α-cristobalite SiO2(101) with 4.9 single silanols per nm², reaction O-HfCl(OH)2* + H2O → O-Hf(OH)3* + HCl (co-reactant's ligand exchange; following O-H* + HfCl4 → O-HfCl3* + HCl and then O-HfCl3* + H2O → O-HfCl2(OH)* + HCl and then O-HfCl2(OH)* + H2O → O-HfCl(OH)2* + HCl; the grafted Hf is bonded to one O and one OH of the surface), 1.63 nm² cell
functional: transition-state theory on r2SCAN+rVV10
remark: this method missed its lab check on barriers; the products lie above the transition state; the saddle may be that of another motion
log10 of the rate constant of crossing the barrier in s⁻¹ (from the adsorbed state, 300 °C): 6.0
log10 of the rate constant of crossing the barrier in s⁻¹ (from the adsorbed state, 400 °C): 7.0

strained Si(001)-2x1:H (+1.5% in-plane, negative for compression), reaction H* + H* → H2(g) (recombinative desorption) with one atom from each of two neighbouring top atoms that aren't dimerised (SiH-H and SiH-H), 2.44 nm² simulation cell
functional: transition-state theory on rev-vdW-DF2//r2SCAN+rVV10
remark: r2SCAN+rVV10 missed its lab check on barriers; a lower path may exist
log10 of the rate constant of crossing the barrier in s⁻¹ (400 °C): -4.0
log10 of the rate constant of crossing the barrier in s⁻¹ (600 °C): 0.5
log10 of the rate constant of crossing the barrier in s⁻¹ (800 °C): 3.3
log10 of the rate constant of crossing the barrier in s⁻¹ (1000 °C): 5.3

H-covered Si(001)-2×1 with rebonded SB steps, reaction H* + H* → H2(g) (recombinative desorption) at two neighbouring rebonded atoms at a step's foot (Ge-H and Ge-H), 4.73 nm² cell
functional: transition-state theory on HSE06-D3(BJ)//r2SCAN+rVV10
remark: r2SCAN+rVV10 missed its lab check on barriers
log10 of the rate constant of crossing the barrier in s⁻¹ (400 °C): 1.9
log10 of the rate constant of crossing the barrier in s⁻¹ (600 °C): 4.8
log10 of the rate constant of crossing the barrier in s⁻¹ (800 °C): 6.6
log10 of the rate constant of crossing the barrier in s⁻¹ (1000 °C): 7.9